crystal, space group, case, method, remark, result
Li atom inserted into amorphous Zr2Al2O7, -, "ε_F = E_g/2, referenced to the VBM", DD-PBE0 on r2SCAN geometries, not checked against measurements; a learned potential made the glass, preferred charge state 1 e
interstitial H in amorphous In-Zn oxide (In:Zn = 1:2), -, 156-atom sample no. 3, HISS, a learned potential made the glass; not checked against measurements, "E_c − E(+1/-1) between the ground-state sites of the two charge states (q = -1: hydride only) -0.71 eV; defect level +1/-1 below E_C (positive = below the CBM), with each charge state at its minimum-energy site -0.24 eV"
a single Zn adatom on one layer of pseudomorphic Zn on Cu(100), -, -, transition-state theory on RPBE with r2SCAN+rVV10's prefactor, "not checked against measurements; the added element's arrangement is assumed; the prefactor is assumed, and may be tenfold off; only a scale, as the barrier is under 3 kT", single-path rate of place exchange between adatom and surface atom at 25 °C 7e+11 s⁻¹; single-path rate of place exchange between adatom and surface atom at 100 °C 9.9e+11 s⁻¹; single-path rate of place exchange between adatom and surface atom at 250 °C 1.5e+12 s⁻¹; single-path rate of place exchange between adatom and surface atom at 400 °C 1.8e+12 s⁻¹
gas-phase reaction MnCp(CO)2(N2) → MnCp(CO)2 + N2, -, -, PBE0-D3(BJ), this method missed its lab check; a ground state's spin is unsure, reaction enthalpy for bond cleavage at 298 K 90.5 kJ/mol; reaction entropy at a temperature of 298 K and a pressure of 1 bar 172 J/(mol K)
amorphous Ga-Zn oxide (Ga:Zn = 1:2), -, "Zn atom (bonded to 4 O at 1.89 to 2.05 Å) (the higher in coupling of 2 such), defect-free, quenched sample 1", LAK on r2SCAN geometries, "such values missed their lab check; a learned potential made the glass; the sign means little, as η is near 1", nuclear quadrupole coupling constant C_Q of ⁶⁷Zn 27.0 MHz
monoclinic HfO2, P2_1/c, "tungsten interstitial, most stable configuration on the diffusion path", r²SCAN, a rival form or path lies close; a doubtful electronic state; not checked against measurements, "P_min (q = +2, E_F at VBM), lowest principal value of the elastic dipole tensor P_ij (P > 0 for expansion) 9.1 eV; intermediate principal component of the defect elastic dipole in charge state +2, Fermi energy at the valence-band maximum, positive for a defect that expands the host 20.7 eV; elastic dipole tensor, max. principal value (q = +2, E_F at VBM, > 0 for expansion) 23.3 eV"
"bare CoSi2(111), ending in a Si-Co-Si trilayer", -, "C atom (bonded to O and 2 C) of intact adsorbed acetylacetone (enol), coverage 0.91 per nm²", RPBE ΔSCF on r2SCAN+rVV10 geometries, not checked against measurements, "core-level C 1s binding-energy shift (relative to C bonded to O and 2 C in gaseous Hacac, 1.31, 1.38 and 1.49 Å from its heavy neighbours, after adding the adsorbate-free surface's work function) -1.96 eV"
amorphous In-Ga-Zn oxide (In:Ga:Zn = 10:1:1), -, "In atom (bonded to 6 O at 2.10 to 2.41 Å), defect-free, quenched sample 3", LAK on r2SCAN geometries, "such values missed their lab check, which had only other elements; a learned potential made the glass", quadrupole coupling constant C_Q of ¹¹⁵In 233 MHz
perovskite (SrTiO3)_4 cell with 1 O missing and Y occupying 2 of the Ti positions, -, "lowest-energy configuration found, zero stress, space group Pm", r2SCAN+rVV10, not checked against measurements, effective coordination number (ECN) of titanium 5; maximum titanium offset with respect to its site in the ideal structure 0.29 angstrom; mean Y–X distance (X = bonded atom) 2.240 angstrom; smallest nearest-neighbor distance around Y 2.173 angstrom; effective coordination number (ECN) of yttrium 5.9; maximum yttrium offset with respect to its site in the ideal structure 0.06 angstrom
the reaction MoO(acac)2* → MoO(acac)* + acac* on Mo(110), -, acac: acetylacetonate, harmonic transition-state theory on r2SCAN+rVV10//rev-vdW-DF2, "the same calculation in rev-vdW-DF2 missed its lab check on barriers; the barrier may be far too high, as the path may not begin at the reactant's lowest pose", "decadic logarithm of the forward rate coefficient in s⁻¹ at 200 °C 7.2; decadic logarithm of the forward rate coefficient in s⁻¹ at 300 °C 8.4; decadic logarithm of the forward rate coefficient in s⁻¹ at 400 °C 9.2; log10(k_rev/s⁻¹) at 300 °C, per site at unit coverages -0.2"
atomistic model 2 of the all-amorphous SiO2-on-InGaZnO4 stack, -, Ga atom (bonded to 4 O at 1.80 to 1.89 Å; 6.4 Å into the amorphous InGaZnO4 from the interface) in a stack, HSE06, one small model of the interface, net charge on Ga from ground-state IAO population analysis 1.02 e
"HNMe2 adsorbed on fluorinated bixbyite Y2O3(111), with 3.1 bridging F per nm²", -, "coverage 0.52 per nm², intact", r2SCAN+rVV10, -, "q_ads (Bader, net) 0.02 e; vacuum-level change caused by the adsorbate -0.28 eV"